{"formula": "AlGaS4Zn", "sg": "I-4", "case": "(001) in-plane biaxial strain of -2.4%", "xc": "HSE06@PBE", "computed energy band gap [eV]": 4.0}
{"formula": "CGaMo2", "sg": "C2/m", "xc": "hybrid DFT (HSE06)", "computed energy band gap [eV]": 0.0, "measured": "CGaMo2 (MAX phase): band gap = 0 eV (a metal, no gap)"}
{"formula": "CuO5PZr", "sg": "C2/c", "xc": "DD-RSH-CAM", "computed energy band gap [eV]": 5.6}
{"formula": "low-temperature monoclinic BaBiO3", "sg": "P21/c", "case": "+3.6% shear, axes [010] and [100]", "xc": "hybrid DFT (HSE06)", "remark": "doubtful: the step to a band edge, which was taken from another method's bands, may not hold here", "computed energy band gap [eV]": 0.6}
{"formula": "S3Sc2", "sg": "Fddd", "case": "(001) in-plane biaxial strain of +2.4%", "xc": "DFT-PBEsol", "computed energy band gap [eV]": 0.8, "measured": "unstrained S3Sc2 (Fddd): band gap = 2.8 eV"}
{"formula": "LuMn6Se8", "sg": "Fm-3m", "case": "+2% uniaxial strain along [111], other dimensions held", "xc": "DFT-PBEsol", "remark": "not the ground state", "computed energy band gap [eV]": 0.0}
{"formula": "CdPb4Se2Te3", "sg": "C2/m", "case": "at 1.5 gigapascals", "xc": "HSEsol", "computed energy band gap [eV]": 0.7}
{"formula": "Ti4Si2CN", "sg": "P-3m1", "xc": "DFT (r2SCAN)", "computed energy band gap [eV]": 0.0}
{"formula": "Ag2Ca3Ga", "sg": "P4/mmm", "case": "(100) in-plane biaxial strain of +1%", "xc": "hybrid DFT (HSE06)", "computed energy band gap [eV]": 0.0}
{"formula": "AlB2-type B2Zr", "xc": "HSEsol", "computed energy band gap [eV]": 0.0}
{"formula": "ReS2Te2W", "sg": "Cm", "xc": "HISS", "computed energy band gap [eV]": 0.0}
{"formula": "gamma-MoNi3", "case": "(010) in-plane biaxial strain of -2.4%", "xc": "DFT (r2SCAN)", "computed energy band gap [eV]": 0.0}
{"formula": "Ba2BiLi2Sb", "sg": "Imma", "case": "+2% biaxial strain in (001), no Poisson relaxation", "xc": "DFT (r2SCAN)", "computed energy band gap [eV]": 0.7}
{"formula": "Na2Se4SnZn", "sg": "I-42m", "case": "at 1 gigapascals", "xc": "DFT (r2SCAN)", "computed energy band gap [eV]": 2.0}
{"formula": "As2BaNa4", "sg": "R-3m", "case": "(10-10) in-plane biaxial strain of +1%", "xc": "DFT (r2SCAN)", "computed energy band gap [eV]": 1.1}
{"formula": "BrOY", "sg": "R-3m", "case": "cell parameters taken from YOCl", "xc": "MS-B86bl", "computed energy band gap [eV]": 4.1}
{"formula": "C3Hf5P2", "sg": "R-3m", "xc": "SOGGA", "computed energy band gap [eV]": 0.0}
{"formula": "WRuCu", "sg": "I4mm", "case": "-1% biaxial strain in the (110) plane", "xc": "vdW-DF-C09", "computed energy band gap [eV]": 0.0}
{"formula": "stannite Cu2GeSe4Zn", "sg": "I-42m", "case": "(100) in-plane biaxial strain of +2%", "xc": "DFT-PBEsol", "computed energy band gap [eV]": 0.0, "measured": "unstrained Cu2GeSe4Zn (tetragonal): band gap = 1.63 eV"}
{"formula": "BaO3Pd", "sg": "P63/mmc", "xc": "DD-r2SCANH", "computed energy band gap [eV]": 3.7}
{"formula": "CuH3K", "sg": "I4/mmm", "xc": "GW (G₀W₀@r2SCAN)", "computed energy band gap [eV]": 1.1}
{"formula": "ordered ZnSnAs1.5P0.5", "sg": "C2", "xc": "evGW0@r2SCAN", "computed energy band gap [eV]": 1.0}
{"formula": "La2ScSn2", "sg": "Immm", "xc": "OFR2", "computed energy band gap [eV]": 0.0}
{"formula": "Al6Cu2NiPt", "sg": "P3m1", "case": "(0001) in-plane biaxial strain of +0.5%", "xc": "DFT-PBEsol", "computed energy band gap [eV]": 0.0}
{"formula": "CuGe8Hf4Ni3", "sg": "I-42m", "case": "cell parameters taken from Hf4CuAg3Ge8", "xc": "DFT (r2SCAN)", "computed energy band gap [eV]": 0.0}
{"formula": "C12H11Cl3CoN6", "sg": "P-1", "case": "at 3 GPa", "xc": "r2SCAN+rVV10", "computed energy band gap [eV]": 2.0}
{"formula": "La4Pd3Rh", "sg": "P-1", "case": "(001) in-plane biaxial strain of +1%", "xc": "hybrid DFT (HSE06)", "computed energy band gap [eV]": 0.0}
{"formula": "CuS", "sg": "R3m", "xc": "DFT (r2SCAN)", "computed energy band gap [eV]": 0.0}
{"formula": "Cl2F2KTi", "sg": "P4/mmm", "xc": "mBEEF", "computed energy band gap [eV]": 0.0}
{"formula": "Ge2MgPt4Sc", "sg": "Amm2", "xc": "hybrid DFT (HSE06)", "computed energy band gap [eV]": 0.0}
{"formula": "Lu3N9OSi5", "sg": "Pbcm", "xc": "optB88-vdW", "computed energy band gap [eV]": 2.8}
{"formula": "Ga4Al3In3P4Sb6", "sg": "Cm", "case": "at 3 GPa", "xc": "hybrid DFT (HSE06)", "computed energy band gap [eV]": 0.8}